Calculated properties

| Formula | Space group | Functional | Calculated band gap [eV] |
|---|---|---|---|
| Zn4As2IBr | I-4 | HSE06 | 2.17 |